DFT results

At the r2SCAN+U level, IrCr₂FeO₈ (No. 65) shows a log moment slope with log volume of 1.37 and a hydrostatic bulk modulus of 220 GPa.
According to r2SCAN, Co₃Sc₂Si (No. 194) has a log moment slope with log volume of 1.89 and a hydrostatic bulk modulus of 136 GPa.
At the r2SCAN level, AlIr₆Ti₅ (No. 71) shows a log moment slope with log volume of 0.92 and a hydrostatic bulk modulus of 246 GPa.
According to r2SCAN, SnGaV₄N₂ (No. 187) has a log moment slope with log volume of 3.20 and a hydrostatic bulk modulus of 128 GPa.
According to r2SCAN, La₂Si₃ (No. 63) has a log moment slope with log volume of -5.71 and a hydrostatic bulk modulus of 79.1 GPa.
At the r2SCAN level, Pt₉Mn₂Ta (No. 123) shows a log moment slope with log volume of 0.38 and a hydrostatic bulk modulus of 241 GPa.
At the r2SCAN level, MnZr₆Te₂ (No. 189) shows a log moment slope with log volume of 2.08 and a hydrostatic bulk modulus of 108 GPa.
At the r2SCAN level, Co₅Cr (No. 38) shows a log moment slope with log volume of 1.54 and a hydrostatic bulk modulus of 179 GPa.
According to r2SCAN, InV₂ (No. 139) has a log moment slope with log volume of 5.88 and a hydrostatic bulk modulus of 84.8 GPa.
At the r2SCAN level, Ca2IrN2 (I4/mmm) shows a log moment slope with log volume of 1.46 and a hydrostatic bulk modulus of 88.5 GPa.
At the r2SCAN level, NiCoSrSi₂ (No. 119) shows a log moment slope with log volume of 0.81 and a hydrostatic bulk modulus of 64.5 GPa.
According to r2SCAN, Y12Co6Cu (Im-3) has a log moment slope with log volume of 3.20 and a hydrostatic bulk modulus of 50.0 GPa.